Computed values

(0 0 1)-oriented Ni4Nb surface (space group Imma), 18.3 Å film
functional: HSE12
remark: doubtful: it includes the strain energy of another functional's geometry
surface formation energy: 2.33 J/m2

(11-20)-oriented 4H hexagonal Ag surface, 5.7 Å film
functional: DFT-PBEsol
surface formation energy: 1.21 J/m2
expt.: Ag (Fm-3m): mean surface energy 1.14 J/m² (crystal-vapour)

(0 1 0)-oriented AlNbHf2 surface (space group Cmcm), 9.9 Å film
functional: DFT (r2SCAN)
surface formation energy: 2.18 J/m2

(10-10)-oriented SnPb5S4Se2 surface (space group P-3m1), 7.3 Å film
functional: DFT (r2SCAN)
surface formation energy: 0.32 J/m2

(0 1 0)-oriented AgBa surface (space group Pnma), 9.7 Å film
functional: DFT (r2SCAN)
surface formation energy: 0.49 J/m2

(1 1 0)-oriented Rh2Ir3 surface (space group I4/mmm), 7.6 Å film
functional: hybrid DFT (HSE06)
remark: doubtful: it includes the strain energy of another functional's geometry
surface formation energy: 3.24 J/m2

(11-20)-oriented Hg2NaKBr6 surface (space group R-3), 7.1 Å film
functional: PET-MAD-S 1.6 (machine-learned potential)
remark: doubtful: the cells may differ in a second way, such as a distortion that only some of them made, so their differences needn't come from the stated change
surface formation energy: 0.09 J/m2

(0 1 0)-oriented Ga2PtY2 surface (space group C2/m), 6.4 Å film
functional: DFT (r2SCAN)
surface formation energy: 1.56 J/m2

(11-20)-oriented AlB2 surface (space group P6/mmm), 4.5 Å film
functional: vdW-DF3-opt2
surface formation energy: 2.40 J/m2

(1 0 1)-oriented CuNi2 surface (space group I41/amd), 10.3 Å film
functional: EAM (force field)
surface formation energy: 3.09 J/m2

(0 1 0)-oriented Mn3NaO6 surface (space group C2/m), 12.6 Å film
functional: DFT (r2SCAN)
remark: doubtful: it includes the strain energy of another functional's geometry
surface formation energy: 0.96 J/m2

(10-10)-oriented TlAcSe2 surface (space group R-3m), 13.0 Å film
functional: MACE-MPA-0 (machine-learned potential)
surface formation energy: 0.55 J/m2

(1 0 0)-oriented Sn3IrCa surface (space group I4mm), 4.7 Å film
functional: DFT (LDA)
remark: doubtful: it includes the strain energy of another functional's geometry
surface formation energy: 0.86 J/m2

(10-10)-oriented Zn2Cd3MgS6 surface (space group P31m), 6.0 Å film
functional: DFT (r2SCAN)
surface formation energy: 0.45 J/m2

MgZn2S3 (space group Imm2), (010) surface, 11.6 Å film
functional: DFT (LDA)
remark: doubtful: it includes the strain energy of another functional's geometry
surface formation energy: 0.70 J/m2

BaSrSeTe (space group R3m), (11-20) surface, 9.3 Å film
functional: WC
remark: doubtful: it includes the strain energy of another functional's geometry
surface formation energy: 0.60 J/m2

(1 1 0)-oriented Fe4VTi3 surface (space group P4/mmm), 8.2 Å film
functional: DFT (r2SCAN)
remark: doubtful: it includes the strain energy of another functional's geometry
surface formation energy: 2.51 J/m2

(11-20)-oriented SnAlTi4C2 surface (space group P-6m2), 7.7 Å film
functional: HSE12s
remark: doubtful: it includes the strain energy of another functional's geometry
surface formation energy: 2.43 J/m2

Y3AlSe2 (space group Immm), (001) surface, 6.3 Å film
functional: hybrid DFT (HSE06)
remark: doubtful: it includes the strain energy of another functional's geometry
surface formation energy: 1.07 J/m2

(1 1 0)-oriented Pt2HfMgSb2 surface (space group I-42d), 6.7 Å film
functional: hybrid DFT (HSE06)
remark: doubtful: it includes the strain energy of another functional's geometry
surface formation energy: 1.38 J/m2

YAgSe2 (space group P-421m), (100) surface, 16.6 Å film
functional: r²SCAN+rVV10
remark: doubtful: it includes the strain energy of another functional's geometry
surface formation energy: 0.73 J/m2

(10-10)-oriented RhNaRb2Cl6 surface (space group P-3m1), 12.0 Å film
functional: hybrid DFT (HSE06)
surface formation energy: 0.10 J/m2

Sc2BiSe (space group R-3m), (10-10) surface, 4.6 Å film
functional: r²SCAN+D3(BJ)
remark: doubtful: it includes the strain energy of another functional's geometry
surface formation energy: 0.91 J/m2

(1 0 0)-oriented Cu7Ni3 surface (space group C2/m), 12.4 Å film
functional: DFT (r2SCAN)
surface formation energy: 2.27 J/m2

(0 1 0)-oriented PdSr2Ge2 surface (space group C2/m), 8.8 Å film
functional: DFT (LDA)
remark: doubtful: it includes the strain energy of another functional's geometry
surface formation energy: 1.02 J/m2

(1 1 0)-oriented Au3Ge2 surface (space group P-1), 8.9 Å film
functional: DFT (r2SCAN)
remark: doubtful: it includes the strain energy of another functional's geometry
surface formation energy: 0.56 J/m2

SrCa2Au3 (space group P4/mmm), (101) surface, 3.4 Å film
functional: MS-B86bl
remark: doubtful: it includes the strain energy of another functional's geometry
surface formation energy: 0.76 J/m2

La2AgIn3 (space group P3m1), (11-20) surface, 4.9 Å film
functional: PET-OMAD-S (machine-learned potential)
surface formation energy: 0.86 J/m2

Sc2Co2Si (space group Immm), (100) surface, 3.8 Å film
functional: DFT (r2SCAN)
surface formation energy: 1.83 J/m2

MoMnFeGa (space group F-43m), (110) surface, 4.1 Å film
functional: MACE-MPA-0 (machine-learned potential)
surface formation energy: 1.91 J/m2

(1 1 0)-oriented TaO surface (space group Pm-3m), 6.9 Å film
functional: HISS
remark: doubtful: it includes the strain energy of another functional's geometry
surface formation energy: 3.16 J/m2

(1 1 0)-oriented SnAu3Ag surface (space group C2/c), 9.1 Å film
functional: hybrid DFT (HSE06)
remark: doubtful: it includes the strain energy of another functional's geometry
surface formation energy: 0.62 J/m2